Simulation summary

Task: estimate the HSE06 (relaxed in HSE06) + transition-state theory with r2SCAN prefactors result for oxygen vacancy, amorphous InGaZnO₄, 3 K/ps cooling (168-atom supercell, sample 6) (remark: a learned potential made the glass; not checked against measurements).
Answer: lg(D / cm² s⁻¹) at 100 °C, Fermi level at EC, with trapping at charge 0 -20.7, lg(D / cm² s⁻¹) at 200 °C, Fermi level at EC, with trapping at charge 0 -16.6, lg(D / cm² s⁻¹) at 300 °C, Fermi level at EC, with trapping at charge 0 -14.0 and lg(D / cm² s⁻¹) at 400 °C, Fermi level at EC, with trapping at charge 0 -12.2